First-principles data

When [Zr(C₃H₂O₄)₂(OH)(H₂O)₂]⁻ in aqueous solution (pentagonal bipyramidal, singlet, ligand bound by 4 carboxyl O; ligand, in any protonation state: malonate) is calculated with ωB97M-V/SMD//B3LYP-D4 with no outer waters, the IAO charge on Zr is 1.71 e, the mean intrinsic atomic orbital charge per malonate ligand is -1.33 e, the IAO group charge averaged over the water ligands is 0.18 e, the q_IAO(OH ligand) is -0.42 e and the max q_IAO(H) is 0.436 e.